At the LDA level, the (100) surface plane of tetragonal hafnium oxide (3.5 Å thick film) shows a surface energy of 1.20 J/m². At the PBEsol level, the (10-10) surface plane of delafossite copper scandium oxide [#166] (5.5 Å thick film) shows a surface energy of 1.38 J/m².